{"formula": "bare a-InGaZnO₄ surface", "case": "surface O atom (bonded to H, Ga and In; donating an H bond to O; 0.3 Å below the adsorbate-free surface's top heavy atom) beside reacted HBr (split into Br (on Zn) and H (on O)), coverage 0.86 per nm²", "xc": "r²SCAN ΔSCF on r²SCAN+rVV10 geometries", "remark": "its lab check passed, but had no case like this; one small patch, and a learned potential made the glass; other products may be lower", "O 1s binding energy (referenced to the vacuum level of the adsorbate-free surface, calibrated to one measured line) [eV]": 538.31, "EB(O 1s) − EB(substrate O 1s) [eV]": 2.27, "O 1s XPS shift due to initial-state effects, measured from the substrate's own peak [eV]": 1.36, "O 1s final-state shift vs. the substrate line [eV]": 0.91}
{"formula": "diamond cubic Si", "sg": "Fd-3m, cubic", "case": "substitutional Au atom", "xc": "G0W0 from r²SCAN + r²SCAN relaxation energies", "remark": "spin-orbit coupling matters here, and is left out; less sure for a partly filled d or f shell; not converged with the cell's size; not checked against measurements", "(+/0) CTL above the VBM [eV]": 0.38, "(0/−) CTL above the VBM [eV]": 0.86, "observed": "Si (Fd-3m): defect level above the valence band = 0.35 eV (for Au, donor level), defect level above the valence band = 0.61 eV (for Au, acceptor, substitutional)"}